Simulation summary

With rev-vdW-DF2, we obtain for scission of surface-bound CCHCH(O)CCC into surface-bound CCCCHO and CHC on Ru(101̄1) a length of the breaking C-C bond at the TS of 2.06 Å, a magnitude of the imaginary frequency at the transition state in the rigid-slab approximation of 560 cm-1, a net atomic Bader charges summed over the adsorbate in the transition state of -1.73 e and a zero-point energy correction to the forward activation energy of -0.09 eV.

Calculations on CH₂C(C)CH₂(ads) → CH₂CCH₂(ads) + C(ads) on θ-CuAl₂(001) with Al termination with rev-vdW-DF2 (remark: the saddle has no imaginary mode on a rigid slab; a much lower path may exist) yield a length of the breaking C-C bond at the TS of 1.56 Å, a net atomic Bader charges summed over the adsorbate in the transition state of -3.19 e and a zero-point energy correction to the forward activation energy of -0.08 eV.

Calculations on the reaction CH2CH* → CH2* + CH* on Si-terminated IrSi(011) (axes b < a < c) with rev-vdW-DF2 yield a length of the breaking C-C bond at the TS of 1.99 Å, a magnitude of the imaginary frequency at the transition state in the rigid-slab approximation of 451 cm-1, a net atomic Bader charges summed over the adsorbate in the transition state of -1.42 e and a zero-point energy correction to the forward activation energy of -0.07 eV.

With rev-vdW-DF2, we obtain for scission of surface-bound CH₂CHCH into surface-bound C₂H₂ and CH₂ on Cu(111) a length of the breaking C-C bond at the TS of 2.26 Å, a magnitude of the imaginary frequency at the transition state in the rigid-slab approximation of 246 cm-1, a net atomic Bader charges summed over the adsorbate in the transition state of -0.84 e and a zero-point energy correction to the forward activation energy of -0.10 eV.

Calculations on scission of surface-bound CCHCH₂CHCCCH₂CO into surface-bound CH₂CCCHCH₂CHC and CO on Ir(111) with rev-vdW-DF2 yield a length of the breaking C-C bond at the TS of 2.16 Å, a magnitude of the imaginary frequency at the transition state in the rigid-slab approximation of 480 cm-1, a net atomic Bader charges summed over the adsorbate in the transition state of -0.77 e and a zero-point energy correction to the forward activation energy of -0.09 eV.

Calculations on scission of surface-bound CHC(O)CHC into surface-bound CCHCO and CH on Mo(110) with rev-vdW-DF2 yield a length of the breaking C-C bond at the TS of 2.04 Å, a magnitude of the imaginary frequency at the transition state in the rigid-slab approximation of 296 cm-1, a net atomic Bader charges summed over the adsorbate in the transition state of -2.35 e and a zero-point energy correction to the forward activation energy of -0.07 eV.

Calculations on the reaction CHCHC* → C2H2* + C* on Si-terminated hexagonal MoSi2(10-11) with rev-vdW-DF2 (remark: the saddle has no imaginary mode on a rigid slab; the barrier may be too low, as DFT didn't follow the whole path) yield a length of the breaking C-C bond at the TS of 2.89 Å, a net atomic Bader charges summed over the adsorbate in the transition state of -3.64 e and a zero-point energy correction to the forward activation energy of -0.10 eV.

With rev-vdW-DF2, we obtain for the reaction CH3C* → CH3* + C* on Al/Ir-terminated IrAl(110) a length of the breaking C-C bond at the TS of 2.21 Å, a magnitude of the imaginary frequency at the transition state in the rigid-slab approximation of 281 cm-1, a net atomic Bader charges summed over the adsorbate in the transition state of -1.07 e and a zero-point energy correction to the forward activation energy of -0.08 eV.

Calculations on the reaction CHCHCHC* → C2H2* + CHC* on Al/Rh-terminated RhAl(110) with rev-vdW-DF2 (remark: a much lower path may exist) yield a length of the breaking C-C bond at the TS of 1.95 Å, a magnitude of the imaginary frequency at the transition state in the rigid-slab approximation of 464 cm-1, a net atomic Bader charges summed over the adsorbate in the transition state of -1.95 e and a zero-point energy correction to the forward activation energy of -0.11 eV.

Calculations on the surface reaction CHCHCHCHC_ads → CHCHCHC_ads + CH_ads on C54 TiSi₂(111), Si termination with rev-vdW-DF2 (remark: the surface itself rearranges) yield a length of the breaking C-C bond at the TS of 2.10 Å, a magnitude of the imaginary frequency at the transition state in the rigid-slab approximation of 351 cm-1, a net atomic Bader charges summed over the adsorbate in the transition state of -3.52 e and a zero-point energy correction to the forward activation energy of -0.13 eV.

With rev-vdW-DF2, we obtain for scission of surface-bound CH₂CCO into surface-bound CH₂C and CO on Rh(111) a length of the breaking C-C bond at the TS of 1.64 Å, a magnitude of the imaginary frequency at the transition state in the rigid-slab approximation of 368 cm-1, a net atomic Bader charges summed over the adsorbate in the transition state of -0.45 e and a zero-point energy correction to the forward activation energy of -0.05 eV.

Calculations on chain-C6(ad) → 2 CCC(ad) on the Si termination of NiSi₂(111) (chain-C6: a chain of bare carbon atoms) with rev-vdW-DF2 (remark: a much lower path may exist) yield a length of the breaking C-C bond at the TS of 2.27 Å, a magnitude of the imaginary frequency at the transition state in the rigid-slab approximation of 303 cm-1, a net atomic Bader charges summed over the adsorbate in the transition state of -3.87 e and a zero-point energy correction to the forward activation energy of -0.12 eV.